Calculated properties

formula, space group, case, method, result
tetragonal Rb2CaCl2I2, I4/mmm, "(100) slab, 10.6 Å film", DFT (PBEsol), E_surf 0.2 J m⁻²
tetragonal Mg2CdN2, I4/mmm, "(110) slab, 8.8 Å film", hybrid DFT (HSE06), calculated band gap E_g 1.3 eV